Simulation summary

crystal, space group, system, theory, remark, result
Ni6ZnAl, "P-6m2, #187", -, r2SCAN + SOC, -, magnetic anisotropy constant -0.36 MJ/m³; magnetic anisotropy energy -0.033 meV per magnetic atom
Sc2NiIr, P4/mmm, 193Ir Mössbauer spectrum, DFT (r2SCAN), -, quadrupole splitting (Ir) -1.15 mm/s; field gradient Vzz (Ir) -7.48 ×10²¹ V/m²; field gradient's asymmetry (Ir) 0.00
HfPt4Zn2Ga, "P4/mmm, #123", -, DFT (r2SCAN), -, field gradient Vzz (Hf) 2.10 ×10²¹ V/m²; quadrupole coupling size (Hf) 171 MHz; highest NQR line (Hf) 36.7 MHz; field gradient Vzz (Pt) -14.3 ×10²¹ V/m²; field gradient's asymmetry (Pt) 0.60
ordered GeTe0.25Se0.75, "R3m, #160", "Se_Ge center, Wyck. 9b, frac. coords. 0.16 0.84 0.33", r2SCAN+rVV10 with HSE06 band edges, further charges may be stable, transition level above valence band (0/-2) 0.03 eV; transition level below conduction band (0/-2) 0.33 eV
a-Sc0.9Ta0.1O1.37N0.15/WSe2 monolayer stack, -, -, r2SCAN with hybrid band edges, a learned potential made the glass; this method failed its lab check, hole barrier 1.609 eV
Zr2TiCo3, "Imma, #74", -, r2SCAN + SOC, -, "orbital moments (spins along c, Ti) -0.018 μB; orbital moments (spins along a, Ti) -0.016 μB"
Sm2US5, Pnma, -, DFT (r2SCAN), 4f levels left out, formation energy with spin-orbit coupling -2.202 eV/atom
La3MnAlS7, "P63, #173", -, r2SCAN + SOC, -, "orbital moments (spins along c, Mn) 0.007 μB; orbital moments (spins along a, Mn) 0.007 μB"
BaSbP, "P21/m, #11", -, r2SCAN+rVV10, -, daylight through a 10 nm film 40 %
hexagonal Pd2Si(10-10) grown on trigonal BeF2(10-11), -, -, r2SCAN+rVV10, -, shortest distance across 1.81 Å; interface dipole -0.98 eV
tetragonal CuInS2(110) grown on cubic SiGe(110), -, -, r2SCAN+rVV10, -, interface dipole -0.14 eV
Cd2B2O5, "P-1, #2", "Ge_B center, Wyckoff 2i, x = 0.33, y = 0.33, z = 0.66, growth conditions giving the defect its lowest formation energy", r2SCAN with HSE06 band edges, -, formation energy with Fermi level in mid gap 0.77 eV
PdPt, "I41/amd, #141", -, DFT (r2SCAN), -, spin wave stiffness 945 meV Å²; exchange stiffness 11 pJ/m
IrZnGa4, "I4/mcm, #140", 193Ir Mössbauer spectrum, DFT (r2SCAN), -, quadrupole splitting (Ir) 0.15 mm/s
NaCl-type LiI, -, -, r2SCAN+rVV10, -, highest phonon at Γ with LO-TO splitting 289 cm⁻¹; LO phonon at Γ 289 cm⁻¹
SrSnV2O8, C2/c, "Mo on V's site, in the growth that favours it most", r2SCAN with HSE06 band edges, -, formation energy with Fermi level at valence band top (charge +1) -2.19 eV; formation energy with Fermi level at valence band top (charge 0) 1.90 eV; formation energy with Fermi level at valence band top (charge -1) 6.36 eV
CrSiAsO, "Pmc21, #26", -, hybrid DFT (HSE06), -, calculated least direct gap 0.75 eV
MnSc2HfS6, "R3, #146", -, r2SCAN + SOC, -, "orbital moments (spins along c, Mn) 0.005 μB; orbital moments (spins along a, Mn) 0.005 μB"
NiPtSi2, "P21/m, #11", "neutral V_Pt center, under platinum-rich conditions", DFT (r2SCAN), "ends as Ni on Pt's site, 4.3 Å from a vacancy of Ni", change of net moment 0.0 μB
NASICON-type CaHf4(PO4)6, -, calculated at 300 K, DFT (r2SCAN), -, frequency below which heat is carried (50%) 49 cm-1; frequency below which heat is carried (90%) 156 cm-1
Zr2IrZn, "P21/m, #11", -, DFT (r2SCAN), -, field gradient Vzz (Ir) 30.7 ×10²¹ V/m²; field gradient's asymmetry (Ir) 0.19; quadrupole coupling size (Ir) 606 MHz; highest NQR line (Ir) 305 MHz
monoclinic AlNbO4, -, W_Nb center, r2SCAN with HSE06 band edges, further charges may be stable, transition level below conduction band (+1/0) 0.91 eV
rhombohedral LaAlO3, "R-3c, #167", nearest-neighbor Sr_La–Mg_Al pair, hybrid DFT (HSE06), a level of Mg_Al–Sr_La may be missing, binding energy (positive if they attract) (Fermi level at mid-gap) -0.13 eV; binding energy (positive if they attract) (Fermi level at the conduction band's bottom) -0.13 eV
Sc3Au2Zn4, "C2/m, #12", 197Au Mössbauer spectrum, DFT (r2SCAN), -, quadrupole splitting (Au) 3.73 mm/s; field gradient Vzz (Au) 35.1 ×10²¹ V/m²; field gradient's asymmetry (Au) 0.09
rhombohedral Ba2BiSbO6, -, "H_i center, in the growth environment that most promotes this defect", r2SCAN with HSE06 band edges, -, formation energy with Fermi level at valence band top (charge +1) -0.41 eV
ZrGeO4, "I41/a, #88", Cl_O center, r2SCAN with HSE06 band edges, -, transition level below conduction band (+1/-1) 0.86 eV
Zr2CuSi, "P21/m, #11", -, DFT (r2SCAN), -, nearest neighbours (Cu–Si) 2.37 Å; nearest neighbours (Zr–Cu) 2.74 Å
Ca4MgSi2N6, "Fddd, #70", "Ca_Mg center, in the growth environment that most promotes this defect", r2SCAN with HSE06 band edges, -, formation energy with Fermi level at valence band top (charge 0) 0.39 eV
MnP2S8, "P-1, #2", -, r2SCAN+rVV10 shifted to the HSE06 gap, -, calculated onset above band gap 0.04 eV; onset of direct absorption at 10 per μm 1.82 eV; direct absorption at 589 nm 18 per μm; efficiency of an ideal solar cell 0.5 μm thick by direct absorption 31.5 %
Mn3Zn, "P4/mmm, #123", -, r2SCAN + SOC, -, magnetic anisotropy constant -0.048 MJ/m³; magnetic anisotropy energy -0.0058 meV per magnetic atom
K2Y2UTe6, "C2/m, #12", -, r2SCAN+rVV10, -, "band centre from the valence band top (filled shells, K 3p) -13.99 eV; band centre from the valence band top (filled shells, U 5f) -0.63 eV"
Ca2Au, "Pnma, #62", 197Au Mössbauer spectrum, DFT (r2SCAN), -, quadrupole splitting (Au) -0.74 mm/s; field gradient Vzz (Au) -6.95 ×10²¹ V/m²; field gradient's asymmetry (Au) 0.01